According to DD-r2SCAN, interstitial O in β-gallium oxide (C2/m) (net magnetization 1 μB (q = -1), 0 μB (q = -2), metastable geometry for q = -2) (remark: one charge is never the lowest (negative U)) has a mass-weighted atomic displacement between the relaxed -1 and -2 charge states of 6.59 amu^½ Å and a max. atomic displacement, -1/-2 of 0.83 Å.

According to HSE06 hybrid DFT, interstitial O atom in the vicinity of the a-HfO<sub>2</sub>/a-SiO<sub>2</sub> interface (1.3 Å deep in a-HfO<sub>2</sub> from interface 1, 3 Hf bonded in charge state +1, 1 Hf + 1 Si bonded in charge state -2) (remark: one site in one model; a metastable level; includes a wider rearrangement of the stack; the defect moves or rebonds away from this site; not converged with the cell's size; its depth differs with its charge; this method missed its lab check; includes rebonding) has a ΔQ between the relaxed geometries of charge states 0 and -1 of 36.7 amu^½ Å.

According to HSE06 hybrid DFT, a Ga vacancy near the interface of SiO<sub>2</sub> on polar Al<sub>0.25</sub>Ga<sub>0.75</sub>N (Al<sub>0.25</sub>Ga<sub>0.75</sub>N side of interface 1 (metal face (0001), against SiO<sub>2</sub>), 5.8 Å deep, coordinated by 4 N) (remark: one site in one model; the defect moves or rebonds away from this site; includes a wider rearrangement of the stack; not converged with the cell's size; an unsure charge correction; this method missed its lab check; includes rebonding) has a ΔQ between the relaxed geometries of charge states +3 and 0 of 11.8 amu^½ Å.

At the HSE06 hybrid DFT level, interstitial Si adjacent to an As substitutional in diamond cubic silicon (Fd-3m) (spin state with total moment 0 μB for defect charge +1 and 1 μB for defect charge 0) (remark: it has rearranged away from the named sites) shows a mass-weighted atomic displacement between the relaxed +1 and 0 charge states of 6.94 amu^½ Å and a max. atomic displacement, +1/0 of 0.65 Å.

According to HISS, interstitial O in HfO2 (Pca21) (net spin 1 μB at charge +1 and 0 μB at charge 0) (remark: one charge is never the lowest (negative U)) has a mass-weighted atomic displacement between the relaxed +1 and 0 charge states of 3.20 amu^½ Å and a max. atomic displacement, +1/0 of 0.20 Å.

At the r2SCAN meta-GGA level, F on O's site next to a vacancy of O in alpha-Al2O3 (R-3c) (net spin 1 μB at charge +2 and 0 μB at charge +1) (remark: the pair isn't bound at some charges) shows a mass-weighted atomic displacement between the relaxed +2 and +1 charge states of 1.92 amu^½ Å and a max. atomic displacement, +2/+1 of 0.22 Å.

At the HSE06 hybrid DFT level, near-interface O_As in an Al<sub>2</sub>O<sub>3</sub>/In<sub>0.5</sub>Ga<sub>0.5</sub>As(001) stack with an As-terminated In<sub>0.5</sub>Ga<sub>0.5</sub>As surface (d = 4.4 Å from interface 1 on the In<sub>0.5</sub>Ga<sub>0.5</sub>As side, upper In<sub>0.5</sub>Ga<sub>0.5</sub>As (001) face with As termination contacting Al<sub>2</sub>O<sub>3</sub>, 2×Ga + 2×In coordination) (remark: one site in one model; a metastable level; includes a wider rearrangement of the stack; this method missed its lab check; includes rebonding) shows a ΔQ between the relaxed geometries of charge states 0 and -1 of 16.1 amu^½ Å.

At the HSE06 hybrid DFT level, interstitial H atom in the vicinity of the a-La<sub>2</sub>O<sub>3</sub>/a-SiO<sub>2</sub> interface (a-La<sub>2</sub>O<sub>3</sub> side, 1.6 Å from interface 1, nearest neighbors 1 La and 1 O (q = +1), 3 La (q = -1)) (remark: one site in one model; not converged with the cell's size; its depth differs with its charge; this method missed its lab check; includes rebonding) shows a ΔQ between the relaxed geometries of charge states +1 and -1 of 18.5 amu^½ Å.

According to HSE06 hybrid DFT, a W interstitial defect in zinc-blende gallium arsenide (spin state with total moment 3 μB for defect charge +3 and 2 μB for defect charge +2) has a mass-weighted atomic displacement between the relaxed +3 and +2 charge states of 2.37 amu^½ Å and a max. atomic displacement, +3/+2 of 0.11 Å.

At the HSE06 hybrid DFT level, an interstitial H atom near the interface of a GeO<sub>2</sub> layer on Ge(110) (z = 0.9 Å into a-GeO<sub>2</sub> (z = 0 at interface 2), nearest bonded atoms 1 O at q = +1 and 1 O at q = -1) (remark: one site in one model; includes a wider rearrangement of the stack; the H stays a proton, with its electrons on the stack's own atoms; this method missed its lab check; includes rebonding) shows a ΔQ between the relaxed geometries of charge states +1 and -1 of 16.3 amu^½ Å.

At the HSE06 hybrid DFT level, a P substitutional adjacent to a C substitutional in diamond-cubic germanium (spin state with total moment 1 μB for defect charge 0 and 0 μB for defect charge -1) (remark: the pair isn't bound at some charges) shows a mass-weighted atomic displacement between the relaxed 0 and -1 charge states of 1.51 amu^½ Å and a max. atomic displacement, 0/-1 of 0.15 Å.

According to r2SCAN meta-GGA, a Ga vacancy adjacent to P incorporated on the N sublattice in wurtzite gallium nitride (spin state with total moment 1 μB for defect charge 0 and 0 μB for defect charge -1) (remark: the same atoms are lower as another defect; it has rearranged away from the named sites; one charge would lose its carrier to a band) has a mass-weighted atomic displacement between the relaxed 0 and -1 charge states of 9.51 amu^½ Å and a max. atomic displacement, 0/-1 of 1.11 Å.